Simulation summary

## bare Al(111), surface Al atom (bonded to 8 Al, and to Mo of the adsorbate; level with the adsorbate-free surface's top heavy atom; one of 2 alike) beside the adsorbed product of the step MoCl5 → MoCl4* + Cl*, coverage 0.91 per nm²
r2SCAN+rVV10 results
remark: the product may have lower forms
shortest Al-Al bond distance: 2.75 Å
Al-Al bond length (max): 2.85 Å
d(Al–Mo_ads): 2.58 Å